First-principles data

formula  symmetry  system  method  remark  result  experiment
TiV5W6(001) surface  Immm  slab thickness = 6.5 Å  GGA-PBEsol  -  density of states within about 0.2 eV of the Fermi energy 1.121 states/eV per atom  -
Ni2Sc2Zr3(110) surface  C2/m  slab thickness = 9.3 Å  r2SCAN meta-GGA  -  workfunction 3.65 eV  -
Br4Cs5H  I4/mmm  -  GGA-PBEsol  -  atomic volume 44.6 Å³ per atom  -
CaO8SrU2  P2/m  neutral vacancy on the O sublattice (VO) (site 3 of 4), 24-atom supercell  optPBE-vdW  -  net spin magnetization integrated over the cell 2 μB; maximum local spin moment 0.837 μB  -
Mg4SrZn  Pmma  neutral Sr on the Mg site (SrMg) (next to 8 Mg, 2 Sr and 2 Zn), 24-atom supercell  GGA-PBEsol  -  density of states within about 0.4 eV of the Fermi energy 0.510 states/eV per atom  -
Au2BaCa(110) surface  P4/mmm  slab thickness = 8.0 Å  r2SCAN+D4  -  surface formation energy 0.63 J m-2  -
B5N3P2  Imm2  Zn substituting for B (next to 4 N), 1 in 35  r2SCAN+rVV10  -  substitution energy 0.92 eV  -
Al2Ga2InP3Sb2  C2  -  HSE06 hybrid DFT  -  density ρ 4.346 g/cc; average nearest-neighbor distance 2.486 Å; lattice parameter a 5.820 Å; lattice constant b 29.03 Å; lattice parameter c 5.831 Å; cell angle beta (conventional cell) 90.12 deg  -
MgO2Zn  C222  neutral vacancy on the Zn sublattice (VZn) (site 1 of 2), 24-atom supercell  HSE06 hybrid DFT  -  avg. 1NN radial relaxation around the defect (+ outward, − inward) 0.358 Å; largest displacement magnitude among host-lattice atoms 0.374 Å  -
dicalcium stannate  Imma  -  GW (G0W0 from r2SCAN)  -  calculated widest band gap in the vicinity of the Fermi level 3.962 eV; calculated gap between the highest occupied and lowest unoccupied levels 3.962 eV  Ca2SnO4 (Pbam): band gap = 5.05 eV
B4Fe3(010) surface  Immm  slab thickness = 5.9 Å  r2SCAN meta-GGA  -  density of states within about 0.2 eV of the Fermi energy 0.377 states/eV per atom; spin polarisation of the electronic states near the Fermi level -35.57 %; maximum local spin moment 1.805 μB  -
AlCa2Ga4Zn3  P-4m2  neutral vacancy on the Zn sublattice (VZn) (8-fold site), 30-atom supercell  DFT-LDA  -  density of states within about 0.4 eV of the Fermi energy 0.338 states/eV per atom  -
RhSc3(010) surface  Pnma  slab thickness = 12.6 Å  HSE06 hybrid DFT  doubtful: it includes the strain energy of another functional's geometry  surface formation energy 1.37 J m-2  -
Pt2ScSi  Cmcm  -  MS1  -  atomic volume 15.7 Å³ per atom  -
Cu2GaMg3Y3(10-10) surface  P-62m  slab thickness = 6.4 Å  HISS  -  calculated VBM–CBM gap 0.00 eV  -
AgAl2Ni  Fm-3m  -  r2SCAN+rVV10  -  calculated VBM–CBM gap 0.00 eV  -
CoCu2Mo2Rh3  C222  -  r2SCAN meta-GGA  -  polycrystalline shear wave velocity 3.099 km/s; elastic-constant Debye temperature TD 437.9 K  -
Cl5Fr2OTa  I4mm  -  HSE06 hybrid DFT  -  electron effective mass 1.85 m_0  -
CsRb2Ag3Bi2  R-3m  -  GGA-PBEsol  -  E_form -0.24 eV per atom  -
CuIn3Ni  P3m1  -  HSE06 hybrid DFT  -  density of states within about 0.4 eV of the Fermi energy 0.198 states/eV per atom  -
Hg2SSe  Cm  -  SOGGA  -  atomic volume 26.9 Å³ per atom  -
Ga3N2Y7  P2/m  Sn dopant on a Ga site (SnGa) (16-fold site), 1-in-6 replacement  GGA-PBEsol  -  density of states within about 0.4 eV of the Fermi energy 0.444 states/eV per atom  -
Mg2Pt9Y  P4/mmm  Ag dopant on a Mg site (AgMg), 1-in-4 replacement  GGA-PBEsol  -  density of states within about 0.4 eV of the Fermi energy 0.800 states/eV per atom  -
Ag3Ca4Rh(10-10) surface  R-3m  slab thickness = 4.4 Å  DFT-LDA  doubtful: it includes the strain energy of another functional's geometry  surface formation energy 1.01 J m-2  -
Al5AuIrLa  Imm2  -  mTASK  -  density of states within about 0.2 eV of the Fermi energy 0.258 states/eV per atom  -
Co4MoTa  C2/m  neutral Mo on the Co site (MoCo) (site 1 of 3), 36-atom supercell  r2SCAN meta-GGA  -  density of states within about 0.4 eV of the Fermi energy 1.069 states/eV per atom; spin polarisation of the electronic states near the Fermi level -16.60 %; net spin magnetization integrated over the cell 41.61 μB; maximum local spin moment 1.857 μB  -
F4NaV(001) surface  P21/c  slab thickness = 3.7 Å  HSE06 hybrid DFT  -  maximum local spin moment 1.587 μB  -
MoS5Te3W3  Pm  neutral interstitial S (S_i), 24-atom supercell  HSE06 hybrid DFT  -  calculated widest band gap in the vicinity of the Fermi level 0.218 eV; calculated gap between the highest occupied and lowest unoccupied levels 0.218 eV  -
InPtTh  P-62m  neutral Pt on the Th site (PtTh), 27-atom supercell  mBEEF  -  density of states within about 0.4 eV of the Fermi energy 0.555 states/eV per atom  -
CoRhTaZn  I-4m2  -  PET-OMat-S (machine-learned potential)  -  second-order elastic constant C44 103.6 GPa; Hill-averaged Poisson ratio 0.342; aggregate compressional wave velocity VP 5.014 km/s; polycrystalline shear wave velocity 2.454 km/s; elastic-constant Debye temperature TD 340.9 K  -
HgPd(001) surface  P213  slab thickness = 13.0 Å  HSE06 hybrid DFT  doubtful: it includes the strain energy of another functional's geometry  surface formation energy 0.70 J m-2  -
NbW2(100) surface  Cmmm  slab thickness = 8.0 Å  r2SCAN meta-GGA  -  surface formation energy 3.78 J m-2  -